rVV10 gives the I(Te) defect in Sr4BiTe3 (space group No. 221) (1 in 12) a density of states within about 0.4 eV of the Fermi energy of 0.465 states/eV per atom.
HSE03 predicts that lithium ytterbium sulfide (space group No. 166) has a density of states within about 0.4 eV of the Fermi energy of 0.671 states/eV per atom.
GGA-PBEsol predicts that the Mn(Ti) defect in TiRhAs (space group No. 62) (1 in 8) has a density of states within about 0.4 eV of the Fermi energy of 0.549 states/eV per atom, a spin polarization P close to the Fermi level of 11.64 %, a net spin magnetic moment per cell of 3.152 μB and a maximum local spin moment of 3.404 μB.
OFR2 predicts that the Al(Ge) defect (site 3 of 3) in SnGe3 (space group No. 166) (4.17% Al) has a density of states within about 0.4 eV of the Fermi energy of 0.130 states/eV per atom.
HSE gives Nb4VC2N3 (space group No. 38) a density of states within about 0.4 eV of the Fermi energy of 0.402 states/eV per atom.
r2SCAN+SOC predicts that a neutral Mg-on-Pt antisite (next to 8 Mg and 6 Pt) in Mg5IrPt4 (space group P4/mmm) (40-atom cell) has a density of states within about 0.4 eV of the Fermi energy of 0.347 states/eV per atom.
r2SCAN+SOC predicts that TiHfCN (space group Pmm2) has a density of states within about 0.4 eV of the Fermi energy of 0.272 states/eV per atom.
HSEsol predicts that the Vac(Pd)^0 defect in Ti3VPdSi3 (space group No. 6) (32-atom cell) has a density of states within about 0.4 eV of the Fermi energy of 0.511 states/eV per atom.
HSE predicts that the Re(Mo) defect in Nb3Mo3AgAl (space group No. 146) (16.7% Re) has a density of states within about 0.4 eV of the Fermi energy of 0.691 states/eV per atom.
GAM predicts that the Na(Ba) defect (12-fold site) in Ba3Ti4O9 (space group No. 166) (1 in 6) has a density of states within about 0.4 eV of the Fermi energy of 0.330 states/eV per atom, a spin polarization P close to the Fermi level of 68.31 %, a net spin magnetic moment per cell of 6.914 μB and a maximum local spin moment of 0.796 μB.
MGGAC predicts that the Bi(Ti) defect in L12 titanium trialuminide (1 in 8) has a density of states within about 0.4 eV of the Fermi energy of 0.497 states/eV per atom.
r²SCAN gives the V(Rh)^0 defect in ytterbium dirhodium disilicide (space group No. 139) (25-atom cell) (remark: doubtful) a density of states within about 0.4 eV of the Fermi energy of 2.476 states/eV per atom.
TASK predicts that the V(Si)^0 defect (site 1 of 3) in Ru6GeSi5 (space group No. 47) (24-atom cell) has a density of states within about 0.4 eV of the Fermi energy of 0.276 states/eV per atom.
HSE predicts that La7BiSb2N2 (space group No. 139) has a density of states within about 0.4 eV of the Fermi energy of 0.623 states/eV per atom.
HSE gives LaYNi4Sn2 (space group No. 187) a density of states within about 0.4 eV of the Fermi energy of 0.482 states/eV per atom.
HSE predicts that Ga substituting for Al (next to 8 Al, 2 Sc and 2 Ti) in ScTiAl6 (space group P4/mmm) (1 in 24) has a density of states within about 0.4 eV of the Fermi energy of 0.325 states/eV per atom.
HSEsol predicts that Mo4As3P (space group No. 6) has a density of states within about 0.4 eV of the Fermi energy of 0.392 states/eV per atom and a mixing enthalpy with respect to Pnma MoAs and Pnma MoP of 9.454 meV per atom.
HSE gives Sn6S5 (space group No. 12) a density of states within about 0.4 eV of the Fermi energy of 0.219 states/eV per atom.
r²SCAN predicts that the V(Ru)^0 defect in Cs2RuCl2Br4 (space group No. 139) (36-atom cell) has a density of states within about 0.4 eV of the Fermi energy of 0.403 states/eV per atom, a spin polarization P close to the Fermi level of -62.59 %, a net spin magnetic moment per cell of 6.01 μB and a maximum local spin moment of 1.531 μB.
r²SCAN predicts that the P(N) defect in iron pernitride (space group No. 58) (1 in 16) (remark: doubtful: it relaxed to a cell whose proportions differ from the given one's by over 8%) has a density of states within about 0.4 eV of the Fermi energy of 0.361 states/eV per atom, a spin polarization P close to the Fermi level of -33.34 %, a net spin magnetic moment per cell of 13.35 μB and a maximum local spin moment of 1.974 μB.
r2SCAN+SOC gives the V(As)^0 defect (site 1 of 3) in Ba2Ag6As5 (space group No. 139) (26-atom cell) a density of states within about 0.4 eV of the Fermi energy of 0.264 states/eV per atom.
r²SCAN gives the Cu(Ge)^0 defect (site 3 of 3) in Ca2AuCu3Ge4 (space group No. 115) (30-atom cell) a density of states within about 0.4 eV of the Fermi energy of 0.379 states/eV per atom.
HSE gives the V(Ge)^0 defect (site 2 of 3) in Ti4Nb4Si5Ge3 (space group No. 6) (32-atom cell) a density of states within about 0.4 eV of the Fermi energy of 0.470 states/eV per atom.
r²SCAN gives Ni6InSn (space group No. 187) a density of states within about 0.4 eV of the Fermi energy of 1.043 states/eV per atom.